r²SCAN run on Hf at the coincidence interface of Cu(111) with Al-terminated α-Al2O3(0001), most stable site, one solute atom per 0.72 nm², matched at 13:4 surface cells, rotated by 13.9°, Al2O3 strained by -4.2% and -4.2% (remark: an idealized interface, with no sites tried inside the Al2O3) finished: d_min(Hf-O) at the Hf solute = 2.04 Å, d_min(Hf-Cu) at the Hf solute = 2.42 Å, net Bader charge of the Hf solute = 2.14 e, Voronoi volume of the Hf solute = 12.8 Å^3